N₇Ti₆Zr (I4/mmm), Cl_N defect (site 1 of 4), 14.3% Cl doping
functional: HSE12s
near-Fermi-level density of states (DOS, window half-width ≈ 0.4 eV): 0.353 states/eV per atom

Hf2WCr3 (R-3m), Zr substituting for Hf, 6.25% Zr
functional: HSE
near-Fermi-level density of states (DOS, window half-width ≈ 0.4 eV): 0.439 states/eV per atom

Sr2RhPt3Si4 (P-4m2)
functional: BEEF-vdW
near-Fermi-level density of states (DOS, window half-width ≈ 0.4 eV): 0.483 states/eV per atom

La₄Ni₃Sb₈ (Fmm2), Cd_Sb defect (site 3 of 3), substituted fraction x = 1/16
functional: HSE
near-Fermi-level density of states (DOS, window half-width ≈ 0.4 eV): 0.394 states/eV per atom

Nb₁₄PtRu (Cmmm), V_Nb⁰ defect (site 2 of 6), 32 atoms per supercell
functional: HSE
near-Fermi-level density of states (DOS, window half-width ≈ 0.4 eV): 0.727 states/eV per atom

As₃La₈PS₄ (R3̄m), Asᵢ⁰ defect, 32 atoms per supercell
functional: r²SCAN
remark: doubtful: a label or description may not fit the structure that was computed
near-Fermi-level density of states (DOS, window half-width ≈ 0.4 eV): 0.294 states/eV per atom

HfInZr₆ (P6̄m2), Ta_Zr defect (site 1 of 2), 5.56% Ta doping
functional: r²SCAN
near-Fermi-level density of states (DOS, window half-width ≈ 0.4 eV): 0.903 states/eV per atom

AgAl₂Co (P3̄m1), Sn_Al defect, substituted fraction x = 1/18
functional: GGA-PBEsol
near-Fermi-level density of states (DOS, window half-width ≈ 0.4 eV): 0.513 states/eV per atom
spin polarization near the Fermi level: -16.32 %
net μ_spin per cell: 5.862 μ_B
maximum local spin moment: 0.723 μ_B

Cu₂MgY (Fm3̄m), La_Y defect, substituted fraction x = 1/8
functional: BEEF-vdW
near-Fermi-level density of states (DOS, window half-width ≈ 0.4 eV): 0.665 states/eV per atom

Si₆V₂W (C222), v_W⁰ defect, 36 atoms per supercell
functional: r²SCAN
near-Fermi-level density of states (DOS, window half-width ≈ 0.4 eV): 0.385 states/eV per atom

Ta2PdS6 (C2/m), Se substituting for S (site 2 of 3), 1 in 18
functional: rVV10
near-Fermi-level density of states (DOS, window half-width ≈ 0.4 eV): 0.133 states/eV per atom

Mg3Au12In (P4/mmm), neutral Mg vacancy (site 2 of 2), 32-atom cell
functional: r²SCAN+rVV10
near-Fermi-level density of states (DOS, window half-width ≈ 0.4 eV): 0.297 states/eV per atom

RuYZn₂ (I4/mmm)
functional: BLYP
near-Fermi-level density of states (DOS, window half-width ≈ 0.4 eV): 0.375 states/eV per atom

Al₃Zn₂ (P3̄m1), Ga_Al defect (next to 6 Al and 6 Zn), substituted fraction x = 1/21
functional: MS-PBEl
near-Fermi-level density of states (DOS, window half-width ≈ 0.4 eV): 0.341 states/eV per atom

ZrRhCuSi2 (I-4m2), neutral Zr-on-Cu antisite, 25-atom cell
functional: r²SCAN
near-Fermi-level density of states (DOS, window half-width ≈ 0.4 eV): 0.325 states/eV per atom

In4Al2N5As (Cm), neutral Al vacancy (4-fold site), 36-atom cell
functional: r²SCAN
near-Fermi-level density of states (DOS, window half-width ≈ 0.4 eV): 0.157 states/eV per atom

Zr3Pd4 (R-3), Ni substituting for Pd (site 2 of 3), 1 in 16
functional: r²SCAN+rVV10
near-Fermi-level density of states (DOS, window half-width ≈ 0.4 eV): 0.713 states/eV per atom

Ca₂P₃Pt₇Zn (I4̄m2), V_P⁰ defect (4-fold site), 26 atoms per supercell
functional: r²SCAN
near-Fermi-level density of states (DOS, window half-width ≈ 0.4 eV): 0.319 states/eV per atom

B₄MoNbTa₂ (Amm2), V_B⁰ defect (site 1 of 3), 24 atoms per supercell
functional: r²SCAN
near-Fermi-level density of states (DOS, window half-width ≈ 0.4 eV): 0.258 states/eV per atom

Ba₆NNa₁₆ (Im3̄m)
functional: DFT-LDA
near-Fermi-level density of states (DOS, window half-width ≈ 0.4 eV): 0.769 states/eV per atom

Hf₄N₅Sc (C2/m)
functional: HSE
near-Fermi-level density of states (DOS, window half-width ≈ 0.4 eV): 0.220 states/eV per atom

Au₂Ge₃Sr₂ (Cmcm)
functional: GGA-PBEsol
near-Fermi-level density of states (DOS, window half-width ≈ 0.4 eV): 0.340 states/eV per atom

Zr2AgIn (I4/mmm), Ga substituting for In, 1 in 8
functional: r²SCAN
near-Fermi-level density of states (DOS, window half-width ≈ 0.4 eV): 0.904 states/eV per atom

AgNiTe₂ (R3̄m), Oᵢ⁰ defect, 28 atoms per supercell
functional: GGA-PBEsol
remark: doubtful: the cell isn't fully relaxed
near-Fermi-level density of states (DOS, window half-width ≈ 0.4 eV): 0.516 states/eV per atom